Calculated properties

Crystal & Symmetry & System & Functional & Remark & Result \\
\hline
Re2TcI9 & P21/m & - & r²SCAN+rVV10 & - & volume 36.5 Å^3/atom \\
In$_3$AsSe$_3$ & No. 6 & - & r²SCAN+rVV10 & - & magnetic moment 0.00 Bohr magnetons per atom \\
CaMg$_2$Be$_2$Mo$_2$N$_6$ & No. 164 & - & r2SCAN meta-GGA & - & crystal density 5.24 g/cm3; energy above the lowest-energy combination of other phases 26 meV per atom; cohesive energy 5.20 eV/atom \\
Rb$_4$NaSnWO$_3$F$_9$ & No. 160 & - & r2SCAN meta-GGA & - & stabilization energy due to electron self-trapping 1.59 eV; energy of the self-trapped electron level below the conduction band edge 3.68 eV; energy gain from electron self-localization on a metal or metalloid atom 1.59 eV \\
Ba$_4$Pt$_6$O$_{19}$ & No. 197 & - & r2SCAN meta-GGA & - & volume 14.3 Å^3/atom \\
La$_3$GdNi$_4$ & No. 156 & - & r2SCAN meta-GGA & - & volume 25.3 Å^3/atom \\
In$_8$Ga$_3$N$_{11}$ & No. 36 & - & DD-RSH-CAM with spin-orbit coupling & - & calculated bandgap energy 1.23 eV \\
ZrFeGe2 & Pbam, #55 & - & r2SCAN meta-GGA & - & bulk modulus K 132 GPa \\
OsC$_2$O$_2$I$_2$ & No. 61 & - & a learned potential, on a structure that the potential relaxed and DFT didn't & - & MLIP-relaxed volume (no DFT relaxation) 23.52 Å^3/atom; MLFF formation energy E$_{form}$ of the MLFF-optimised structure without DFT re-optimisation -0.605 eV/atom; energy relative to competing phases from a machine-learning potential, on a geometry optimized with the potential but not with DFT 28 meV per atom \\
MnU$_2$O$_6$ & No. 71 & - & HSE06 hybrid DFT & - & calculated bandgap energy 2.59 eV \\
RbDyTe2 & R-3m & - & HSE06 hybrid DFT & 4f levels left out & calculated direct band gap 2.94 eV; calculated E$_g$^SOC 1.64 eV \\
NaAl$_3$ & No. 194 & (10$\bar{1}$0)-oriented surface & r2SCAN meta-GGA & - & surface energy γ 0.63 J m-2 \\